Calculated properties

DFT-LDA predicts that ZnSnTe₂ [R-3m, no. 166] ((1+1) SL) has a volume of 25.5 Å³/atom.

PBEsol+SOC gives FeRuNi₂Au₄ [P4mm, no. 99] ((1+1) SL) a density of states within about 0.4 eV of the Fermi energy of 0.942 states/eV per atom, a largest single-site spin moment (m_max) of 2.749 μB and a maximum magnitude of the site-projected orbital moment of 0.065 μB.

BEEF-vdW predicts that NbIrCo2 [Ama2] (remark: doubtful) has a volume of 13.3 Å³/atom.

r²SCAN gives Sc4Au2TlCd [P4/mmm] (2 + 2 superlattice) (remark: doubtful: the k-mesh, or the interpolation on it, may be too coarse) an a-axis length of 3.393 Å and a lattice parameter c of 29.04 Å.

HSE03 predicts that ZnInAsSe [R3m, no. 160] has a calculated VBM–CBM gap of 0.82 eV.

r2SCAN+D3(BJ) gives a 2D sheet of InSb₂Te₄ (bilayer, 0° twist, Te atop Te) a vacuum work function of 4.61 eV.

EAM (force field) predicts that NiPtAu₂Ag₄ [Pm, no. 6] ((1+1) SL) has a volume of 15.9 Å³/atom.

HSE predicts that Ta6RhSb [P-4m2] (2 + 2 superlattice) (remark: doubtful: it includes the strain energy of another functional's geometry) has a formation energy from the elements of -0.29 eV atom⁻¹.

SCAN+rVV10 gives a 2D sheet of PbAt₂ (bilayer, parallel stacking, At over Pb) a calculated minimum direct energy gap of 2.118 eV.

GGA-PBEsol gives ordered TiTa₀.₅Nb₀.₅ [P2₁/m, no. 11] ((2+2) SL) a density of states within about 0.4 eV of the Fermi energy of 1.492 states/eV per atom, a VRH shear modulus G of 33.04 GPa, a Young's modulus (Voigt–Reuss–Hill average) of 92.30 GPa, a Poisson's ratio (Hill) of 0.397, an isotropic aggregate V_P of 4.630 km s⁻¹ and a speed of sound (shear waves, polycrystal) of 1.915 km s⁻¹.

PET-OMat-S (machine-learned potential) gives Mg2RuIrZn2 [Cm] (2 + 2 superlattice) a volume of 15.1 Å³/atom.

DFT-LDA predicts that TiPtSi₂ [Cmcm, no. 63] (remark: doubtful: it includes the strain energy of another functional's geometry) has a formation energy from the elements of -0.69 eV atom⁻¹.

r²SCAN gives YLuBi2O8 [C2] (1 + 1 superlattice) a formation energy from the elements of -2.19 eV atom⁻¹.

AK13 gives Cs₂Cu₂SSe [Amm2, no. 38] a calculated VBM–CBM gap of 2.45 eV.

PET-OMat-S (machine-learned potential) predicts that Cu3Ni3Sn2 [P-3m1] (2 + 2 superlattice) has a volume of 13.6 Å³/atom.

PET-MAD-S 1.6 (machine-learned potential) predicts that Ba₂Ag₂BiSb [P-3m1, no. 164] ((2+2) SL) has a VRH shear modulus G of 26.30 GPa, a Young's modulus (Voigt–Reuss–Hill average) of 63.99 GPa, a Poisson's ratio (Hill) of 0.217, an isotropic aggregate V_P of 3.225 km s⁻¹, a speed of sound (shear waves, polycrystal) of 1.940 km s⁻¹ and a Debye temperature from elastic constants of 200.1 K.